Computed values

Q: What does r2SCAN give for non-crystalline In0.18Sb0.2Te0.62 (remark: a learned potential made the glass)?
A: The static dielectric constant is 29.9.

Q: What does r2SCAN+rVV10 give for amorphous Hf81Al8Te11 oxide (remark: a learned potential made the glass)?
A: The density is 8.654 g/cm³, the Young's modulus is 140 GPa, the mean coordination of the cations is 6.13, the mean bond length is 2.085 Å and the formation energy is -3.40 eV/atom.

Q: What does a learned potential give for non-crystalline Si0.115As0.24Se0.645?
A: The density is 3.811 g/cm³, the number density is 31.81 atoms/nm³ and the mean coordination is 2.473.

Task: estimate the r2SCAN with HSE06's shift result for amorphous La89Al11 oxide (remark: a learned potential made the glass).
Answer: calculated Tauc gap 5.02 eV and refractive index at 633 nm 2.056

Task: estimate the r2SCAN with HSE06's shift result for non-crystalline Zr0.56La0.34Ti0.1O1.83 (remark: a learned potential made the glass).
Answer: calculated Tauc gap 4.89 eV and refractive index at 633 nm 2.138

Task: estimate the r2SCAN+rVV10 result for non-crystalline Si0.56Ba0.23Ge0.21O1.77 (remark: a learned potential made the glass).
Answer: density 3.587 g/cm³, Young's modulus 56.7 GPa, mean coordination of the cations 4.83, mean bond length 2.062 Å and formation energy -2.79 eV/atom

Q: What does r2SCAN with HSE06's shift give for non-crystalline Ga0.17Ge0.45Te0.12Se0.26 (remark: a learned potential made the glass)?
A: The refractive index at 1550 nm is 4.104.

Task: estimate the r2SCAN result for a-Fe0.64Ta0.2Si0.16 (remark: a learned potential made the glass).
Answer: density 9.737 g/cm³, mean coordination 12.5, mean bond length 2.658 Å and formation energy -0.0416 eV/atom

Q: What does r2SCAN+rVV10 give for non-crystalline Hf0.87Si0.13Ox (remark: a learned potential made the glass)?
A: The density is 8.692 g/cm³, the Young's modulus is 142 GPa, the mean coordination of the cations is 6.11, the mean bond length is 2.066 Å and the formation energy is -3.62 eV/atom.

Task: estimate the r2SCAN result for amorphous Hf76Y18La6 oxynitride with 24% N (remark: a learned potential made the glass).
Answer: static dielectric constant 21.4

Q: What does r2SCAN+rVV10 give for non-crystalline In0.44Sn0.23W0.2Mg0.13O1.85 (remark: a learned potential made the glass)?
A: The density is 6.540 g/cm³, the Young's modulus is 96.9 GPa, the mean coordination of the cations is 5.60, the mean bond length is 2.063 Å and the formation energy is -2.02 eV/atom.

Task: estimate the r2SCAN with HSE06's shift result for non-crystalline Si0.66Ba0.34O1.66 (remark: a learned potential made the glass).
Answer: calculated Tauc gap 6.23 eV and refractive index at 633 nm 1.624